BaSrCaRuO6 (I-4); r2SCAN; ΔEf: -2.41 eV atom⁻¹
Al5As4Sb (I-4); WC (remark: doubtful: it includes the strain energy of another functional's geometry); ΔEf: -0.38 eV atom⁻¹
LuIrF6 (R-3, No. 148); r2SCAN; ΔEf: -2.91 eV atom⁻¹
NaGaVO4 (I-4, No. 82); r2SCAN; ΔEf: -2.22 eV atom⁻¹
Sc2MoZn5 (I4mm, No. 107); r2SCAN+rVV10; ΔEf: -0.15 eV atom⁻¹
Sc3CuIn3Si2 (P-62m, No. 189); HSE06; ΔEf: -0.46 eV atom⁻¹
ordered MoSi0.5Ge1.5 (C2, No. 5); SCAN (remark: doubtful: it includes the strain energy of another functional's geometry); ΔEf: -0.11 eV atom⁻¹
Pt3Si2 (R-3m, No. 166); r2SCAN; ΔEf: -0.42 eV atom⁻¹
YSc2Al2N5 (Cm, No. 8); PET-OMAD-S+D3(BJ) (machine-learned potential); ΔEf: -1.73 eV atom⁻¹
Pd3PtPb4 (Pm, No. 6); HSE06; ΔEf: -0.40 eV atom⁻¹
Cd3HgZn3Te7 (R3m, No. 160); PET-MAD-S 1.6 (machine-learned potential); ΔEf: -0.51 eV atom⁻¹
Ti3ReNi2 (P4/mmm, No. 123); vdW-DF-cx; ΔEf: -0.42 eV atom⁻¹
LaY3TeSe3At4 (Cm, No. 8); optB86b-vdW (remark: doubtful: it includes the strain energy of another functional's geometry); ΔEf: -1.59 eV atom⁻¹
KBa2BiO (P4/mmm, No. 123); HSE06; ΔEf: -1.55 eV atom⁻¹
ordered Cd0.25Zn0.75Se0.5S0.25Te0.25 (Cm, No. 8); PET-OMAD-S (machine-learned potential); ΔEf: -0.55 eV atom⁻¹
K4Cu3Ag (Pmm2); r2SCAN; ΔEf: 0.30 eV atom⁻¹